Calculated properties

monoclinic zirconium oxide, N in an interstitial position, net spin 0 μB at charge +5 and 1 μB at charge +4, in a metastable form at charge +5 by HSE06 (remark: a lower electronic state was found; one charge is never the lowest (negative U); an unsure charge correction; the host also self-traps holes; such barriers missed their lab check, and real ones can be far lower) → classical barrier for hole capture at charge state +4 (configuration-coordinate diagram) 0.25 eV, activation barrier for capture of a hole at charge +4, Marcus model 0.21 eV
α-quartz silicon dioxide (P3_221), Al at the Si position complexed with H in an interstitial position, net spin 0 μB at charge 0 and 1 μB at charge -1 by HSE06 (remark: one charge is never the lowest (negative U); one vibration describes it poorly; from an extrapolated curve; such barriers missed their lab check, and real ones can be far lower) → E_b,n (classical, CC diagram, q = 0 before capture) 1.01 eV, activation barrier for capture of an electron at charge 0, Marcus model 0.87 eV
zinc-blende GaAs (F-43m), Ga on As's site next to interstitial H, net spin 1 μB at charge 0 and 0 μB at charge -1 by HISS (remark: from an extrapolated curve; such barriers missed their lab check, and real ones can be far lower) → classical barrier for hole capture at charge state -1 (configuration-coordinate diagram) 0.19 eV
HfO2 (Pca21), N on O's site, on the O site with 3 Hf neighbours at a mean 2.10 Å, net spin 1 μB at charge +2 and 0 μB at charge +1, in a metastable form at charge +2 by r2SCAN (remark: such barriers missed their lab check, and real ones can be far lower) → E_b,n (classical, CC diagram, q = +2 before capture) 1.95 eV
beta-gallia, Re at the Ga position, on the Ga site with 6 O neighbours at a mean 2.00 Å, net spin 0 μB at charge +4 and 1 μB at charge +3, in a metastable form at charge +4 by r2SCAN (remark: one charge would lose its carrier to a band; the host also self-traps holes; such barriers missed their lab check, and real ones can be far lower) → classical barrier for hole capture at charge state +3 (configuration-coordinate diagram) 0.34 eV, activation barrier for capture of a hole at charge +3, Marcus model 0.33 eV
wurtzite GaN (P63mc), Ca on Ga's site next to Si on Ga's site, net spin 1 μB at charge +1 and 0 μB at charge 0 by HSE06 (remark: such barriers missed their lab check, and real ones can be far lower) → E_b,n (classical, CC diagram, q = +1 before capture) 2.09 eV, classical barrier for hole capture at charge state 0 (configuration-coordinate diagram) 0.05 eV
germanium (Ge), substitutional C dopant complexed with a substitutional C dopant, net spin 1 μB at charge -1 and 0 μB at charge -2 by r2SCAN (remark: the spin is unsure; the pair isn't bound at some charges; one charge would lose its carrier to a band; such barriers missed their lab check, and real ones can be far lower) → E_b,n (classical, CC diagram, q = -1 before capture) 0.04 eV, activation barrier for capture of an electron at charge -1, Marcus model 0.04 eV, activation barrier for capture of a hole at charge -2, Marcus model 0.44 eV
4H-silicon carbide (P6_3mc), Mg at the Si position complexed with Mg at the Si position, on the hexagonal site of Si and the quasi-cubic site of Si, net spin 3 μB at charge -1 and 2 μB at charge -2, in a metastable form at charge -2 by HSE06 (remark: the spin is unsure; the pair isn't bound at some charges; the carrier changes its orbital on the way; from an extrapolated curve; such barriers missed their lab check, and real ones can be far lower) → E_b,n (classical, CC diagram, q = -1 before capture) 1.55 eV
α-aluminium oxide (R-3c), Fe in an interstitial position, net spin 2 μB at charge +2 and 3 μB at charge +1, in a metastable form at charge +2 by r2SCAN (remark: a lower electronic state was found; from an extrapolated curve; such barriers missed their lab check, and real ones can be far lower) → E_b,n (classical, CC diagram, q = +2 before capture) 1.05 eV, classical barrier for hole capture at charge state +1 (configuration-coordinate diagram) 0.71 eV
silicon (Si), substitutional Pt dopant complexed with C in an interstitial position, net spin 0 μB at charge 0 and 1 μB at charge -1, in a metastable form at charge -1 by r2SCAN (remark: the same atoms are lower as another defect; the spin is unsure; such barriers missed their lab check, and real ones can be far lower) → E_b,n (classical, CC diagram, q = 0 before capture) 0.22 eV, activation barrier for capture of an electron at charge 0, Marcus model 0.25 eV, activation barrier for capture of a hole at charge -1, Marcus model 1.09 eV
zinc(II) oxide (ZnO), N at the O position complexed with the Zn vacancy, net spin 0 μB at charge +3 and 1 μB at charge +2, in a metastable form at charge +2 by HISS (remark: it has rearranged away from the named sites; the same atoms are lower as another defect; one charge is never the lowest (negative U); from an extrapolated curve; such barriers missed their lab check, and real ones can be far lower) → E_b,n (classical, CC diagram, q = +3 before capture) 0.00 eV, activation barrier for capture of an electron at charge +3, Marcus model 0.00 eV, activation barrier for capture of a hole at charge +2, Marcus model 0.00 eV
IGZO (InGaZnO4) (P2/m), Sn at the Ga position complexed with F in an interstitial position, with its cations ordered, net spin 1 μB at charge +1 and 0 μB at charge 0 by HSE06 (remark: one vibration describes it poorly; such barriers missed their lab check, and real ones can be far lower) → E_b,n (classical, CC diagram, q = +1 before capture) 0.04 eV
bromellite (beryllia), B at the Be position, net spin 0 μB at charge -3 and 1 μB at charge -4, in a metastable form at charge -3 by HSE06 (remark: the same atoms are lower as another defect; an unsure charge correction; such barriers missed their lab check, and real ones can be far lower) → E_b,n (classical, CC diagram, q = -3 before capture) 0.07 eV, activation barrier for capture of an electron at charge -3, Marcus model 0.04 eV
diamond (carbon), single vacancy complexed with a single vacancy, net spin 0 μB at charge +2 and 1 μB at charge +1 by HISS (remark: such barriers missed their lab check, and real ones can be far lower) → classical barrier for hole capture at charge state +1 (configuration-coordinate diagram) 0.01 eV, activation barrier for capture of a hole at charge +1, Marcus model 0.01 eV
A-type lanthanum(III) oxide, C at the O position, net spin 0 μB at charge +6 and 1 μB at charge +5, in a metastable form at charge +6 by DD-r²SCAN (remark: one charge is never the lowest (negative U); an unsure charge correction; the host also self-traps holes; such barriers missed their lab check, and real ones can be far lower) → classical barrier for hole capture at charge state +5 (configuration-coordinate diagram) 0.10 eV, activation barrier for capture of a hole at charge +5, Marcus model 0.19 eV
anatase titania, Cu at the Ti position, net spin 3 μB at charge 0 and 2 μB at charge -1 by r2SCAN (remark: the same atoms are lower as another defect; the host also self-traps holes; from an extrapolated curve; such barriers missed their lab check, and real ones can be far lower) → classical barrier for hole capture at charge state -1 (configuration-coordinate diagram) 0.11 eV, activation barrier for capture of a hole at charge -1, Marcus model 0.12 eV
bixbyite In2O3 (Ia-3), Os on In's site, on the In site with 6 O neighbours at a mean 2.18 Å, net spin 2 μB at charge +3 and 3 μB at charge +2, in a metastable form at charge +3 by DD-r²SCAN (remark: from an extrapolated curve; such barriers missed their lab check, and real ones can be far lower) → E_b,n (classical, CC diagram, q = +3 before capture) 1.06 eV
β-silicon nitride, N vacancy complexed with H in an interstitial position, on the N site with 3 Si neighbours at a mean 1.74 Å, net spin 1 μB at charge -1 and 0 μB at charge -2, in a metastable form at charge -1 by HSE06 (remark: one charge is never the lowest (negative U); from an extrapolated curve; such barriers missed their lab check, and real ones can be far lower) → classical barrier for hole capture at charge state -2 (configuration-coordinate diagram) 2.04 eV
HfZrO4 (Pc), interstitial O, net spin 0 μB at charge 0 and 1 μB at charge -1 by HISS (remark: a lower electronic state was found; one charge is never the lowest (negative U); from an extrapolated curve; such barriers missed their lab check, and real ones can be far lower) → E_b,n (classical, CC diagram, q = 0 before capture) 0.15 eV, activation barrier for capture of an electron at charge 0, Marcus model 0.06 eV
aluminum nitride (AlN), O in an interstitial position, net spin 0 μB at charge 0 and 1 μB at charge -1 by r2SCAN (remark: one charge is never the lowest (negative U); the carrier changes its orbital on the way; one vibration describes it poorly; from an extrapolated curve; such barriers missed their lab check, and real ones can be far lower) → E_b,n (classical, CC diagram, q = 0 before capture) 0.41 eV, activation barrier for capture of an electron at charge 0, Marcus model 0.18 eV, activation barrier for capture of a hole at charge -1, Marcus model 0.00 eV
rutile germanium oxide, Fe at the Ge position, net spin 2 μB at charge 0 and 3 μB at charge -1, in a metastable form at charge -1 by HISS (remark: a lower electronic state was found; such barriers missed their lab check, and real ones can be far lower) → E_b,n (classical, CC diagram, q = 0 before capture) 0.59 eV, activation barrier for capture of an electron at charge 0, Marcus model 0.73 eV, classical barrier for hole capture at charge state -1 (configuration-coordinate diagram) 0.16 eV, activation barrier for capture of a hole at charge -1, Marcus model 0.12 eV